First-principles data

compound  space group  case  theory  remark  result
Cu2ZnSiSe2S2  No. 5  CB electrons  HSE06 + SOC  -  (S²σ/τ)_max at T = 300 K subject to abs(S) ≥ 100 μV/K 1.8 ×10¹⁰ W/(m K² s); (S²σ/τ)_max at T = 600 K subject to abs(S) ≥ 100 μV/K 5.8 ×10¹⁰ W/(m K² s)
Sn4GeSe5  No. 79  hole-type charge carriers  HSE06 + SOC  -  (S²σ/τ)_max at T = 300 K subject to abs(S) ≥ 100 μV/K 9.4 ×10¹⁰ W/(m K² s); (S²σ/τ)_max at T = 600 K subject to abs(S) ≥ 100 μV/K 60 ×10¹⁰ W/(m K² s)
disodium diselenide  No. 194  hole-type charge carriers  r²SCAN + SOC  The undoped crystal's own electrons and holes change the coefficient by 10 μV/K or more up to 10¹⁸ per cm³ at 600 K and up to 10¹⁹ at 900 K, and the second set's often at heavier doping and lower temperature too. Those values, of which some even have their sign reversed, hang on the gap, and on giving electrons and holes the same relaxation time. r2SCAN usually makes a gap too narrow. HSE06 gives these bands a gap of 1.27 eV  (S²σ/τ)_max at T = 300 K subject to abs(S) ≥ 100 μV/K 13 ×10¹⁰ W/(m K² s)
AgCuAl2Te4  I-4  electrons  r²SCAN + SOC  -  (S²σ/τ)_max at T = 300 K subject to abs(S) ≥ 100 μV/K 1.7 ×10¹⁰ W/(m K² s); (S²σ/τ)_max at T = 600 K subject to abs(S) ≥ 100 μV/K 47 ×10¹⁰ W/(m K² s)
Be2TeS  No. 122  hole-type charge carriers  HSE06 + SOC  -  (S²σ/τ)_max at T = 300 K subject to abs(S) ≥ 100 μV/K 6.4 ×10¹⁰ W/(m K² s)
InGa3As4  No. 215  CB electrons  r²SCAN + SOC  The undoped crystal's own electrons and holes change the coefficient by 10 μV/K or more up to 10¹⁸ per cm³ at 900 K, and the second set's often at heavier doping and lower temperature too. Those values hang on the gap, and on giving electrons and holes the same relaxation time. r2SCAN usually makes a gap too narrow. HSE06 gives these bands a gap of 0.89 eV  (S²σ/τ)_max at T = 300 K subject to abs(S) ≥ 100 μV/K 0.76 ×10¹⁰ W/(m K² s); (S²σ/τ)_max at T = 600 K subject to abs(S) ≥ 100 μV/K 2.1 ×10¹⁰ W/(m K² s)
LaBiS3  P21/m  electrons  HSE06 + SOC  -  maximum PF/τ at 300 K 4.4 ×10¹⁰ W/(m K² s); maximum PF/τ at 600 K 12 ×10¹⁰ W/(m K² s); maximum PF/τ at 900 K 18 ×10¹⁰ W/(m K² s)
stannous chlorophosphate  No. 40  CB electrons  HSE06 + SOC  -  maximum PF/τ at 300 K 8.8 ×10¹⁰ W/(m K² s); maximum PF/τ at 600 K 26 ×10¹⁰ W/(m K² s); maximum PF/τ at 900 K 40 ×10¹⁰ W/(m K² s)
HgBeSe2  No. 122  CB electrons  r²SCAN + SOC  -  (S²σ/τ)_max at T = 900 K subject to abs(S) ≥ 100 μV/K 7.9 ×10¹⁰ W/(m K² s)
Ca4SnS5  No. 79  hole-type charge carriers  HSE06 + SOC  -  maximum PF/τ at 300 K 39 ×10¹⁰ W/(m K² s); maximum PF/τ at 600 K 58 ×10¹⁰ W/(m K² s); maximum PF/τ at 900 K 68 ×10¹⁰ W/(m K² s)
PbSnTe2  No. 166  hole-type charge carriers  HSE06 + SOC  -  maximum PF/τ at 300 K 48 ×10¹⁰ W/(m K² s); maximum PF/τ at 600 K 110 ×10¹⁰ W/(m K² s); maximum PF/τ at 900 K 170 ×10¹⁰ W/(m K² s)
Mg2CdZnS4  No. 121  CB electrons  HSE06 + SOC  -  maximum PF/τ at 300 K 2.0 ×10¹⁰ W/(m K² s); maximum PF/τ at 600 K 5.4 ×10¹⁰ W/(m K² s); maximum PF/τ at 900 K 9.7 ×10¹⁰ W/(m K² s)
SrY2S4  No. 62  CB electrons  r²SCAN + SOC  -  maximum PF/τ at 300 K 3.7 ×10¹⁰ W/(m K² s); maximum PF/τ at 600 K 10 ×10¹⁰ W/(m K² s); maximum PF/τ at 900 K 17 ×10¹⁰ W/(m K² s)
MgZrPt2Sb2  No. 122  hole-type charge carriers  HSE06 + SOC  -  maximum PF/τ at 300 K 4.3 ×10¹⁰ W/(m K² s); maximum PF/τ at 600 K 14 ×10¹⁰ W/(m K² s); maximum PF/τ at 900 K 28 ×10¹⁰ W/(m K² s)
SrCaP2  No. 189  CB electrons  r²SCAN + SOC  The undoped crystal's own electrons and holes change the coefficient by 10 μV/K or more up to 10¹⁹ per cm³ at 900 K, and the second set's often at heavier doping and lower temperature too. Those values hang on the gap, and on giving electrons and holes the same relaxation time. r2SCAN usually makes a gap too narrow. HSE06 gives these bands a gap of 1.11 eV  maximum PF/τ at 300 K 34 ×10¹⁰ W/(m K² s); maximum PF/τ at 600 K 69 ×10¹⁰ W/(m K² s); maximum PF/τ at 900 K 98 ×10¹⁰ W/(m K² s)
BaWTeO5F2  No. 14  hole-type charge carriers  r²SCAN + SOC  -  maximum PF/τ at 300 K 6.4 ×10¹⁰ W/(m K² s); maximum PF/τ at 600 K 8.5 ×10¹⁰ W/(m K² s); maximum PF/τ at 900 K 8.4 ×10¹⁰ W/(m K² s)